First-principles data

| Formula | Space group | System | Functional | Remark | Defect formation enthalpy ΔHf [eV] |
|---|---|---|---|---|---|
| Ga4Al4NP7 | Cm | neutral antisite Ga on the P sublattice (site 3 of 7), 32-site supercell, all Δμ = 0 relative to the elemental phases | DFT-PBEsol | doubtful | 2.31 |
| Hf3CN2 | P4/mmm | neutral vacancy on the N sublattice (site 1 of 3), 48-site supercell, all Δμ = 0 relative to the elemental phases | DFT-PBEsol | - | 3.65 |
| La8As5S3 | R-3m | neutral vacancy on the As sublattice (site 2 of 3), 32-site supercell, all Δμ = 0 relative to the elemental phases | PET-OMAD-S (machine-learned potential) | - | 2.76 |
| Co3AlSi5 | P-1 | neutral vacancy on the Al sublattice, 36-site supercell, all Δμ = 0 relative to the elemental phases | DFT-r2SCAN | - | 2.02 |
| MnFeGa | I4mm | neutral vacancy on the Ga sublattice, 27-site supercell, all Δμ = 0 relative to the elemental phases | DFT-PBEsol | doubtful | 1.94 |
| Pb4S2SeTe | P-1 | neutral vacancy on the Se sublattice, 32-site supercell, all Δμ = 0 relative to the elemental phases | LAK | doubtful: it includes the strain energy of another functional's geometry | 2.27 |
| Sn5Ge2Si5 | P3m1 | neutral vacancy on the Si sublattice (site 3 of 5), 36-site supercell, all Δμ = 0 relative to the elemental phases | DFT-PBEsol | - | 1.36 |
| W3Cr2N5 | P-6m2 | neutral vacancy on the Cr sublattice, 40-site supercell, all Δμ = 0 relative to the elemental phases | rMS-RPBEl | doubtful: it includes the strain energy of another functional's geometry | -1.35 |
| Mg7YZn5 | Cm | neutral antisite Zn on the Mg sublattice (next to 7 Mg, 1 Y and 6 Zn), 26-site supercell, all Δμ = 0 relative to the elemental phases | SevenNet-0 (machine-learned potential) | - | 0.01 |
| Pb4Cd3S5Te2 | P1 | neutral vacancy on the S sublattice (site 4 of 5), 28-site supercell, all Δμ = 0 relative to the elemental phases | DFT-r2SCAN | - | 2.29 |
| Zr6MnSn2 | P-62m | neutral Mn-on-Sn antisite, 27-atom cell, from the pure elements | LAK | doubtful: it includes the strain energy of another functional's geometry | -0.03 |
| Ti4NiAl7 | Immm | neutral Al vacancy (next to 6 Al, 2 Ni and 4 Ti), 36-atom cell, from the pure elements | PET-MAD-S 1.6 (machine-learned potential) | - | 2.49 |